Within ωB97X-D3(BJ), gaseous TaCl4(OCH2CF3)⁻ (doublet, anion of: tetrachloro(2,2,2-trifluoroethoxo)tantalum) is found to have a maximum Hirshfeld N<sub>α</sub> − N<sub>β</sub> on one Cl atom of 0.07 and a Hirshfeld spin population on the 2,2,2-trifluoroethoxo ligand of 0.00.
gaseous BCl3(NCMe)⁺ (doublet, cation of: (acetonitrile)trichloroboron) was studied in ωB97X-D3(BJ), where its maximum Hirshfeld N<sub>α</sub> − N<sub>β</sub> on one Cl atom equals 0.49 and its Hirshfeld spin population on the acetonitrile ligand equals 0.00.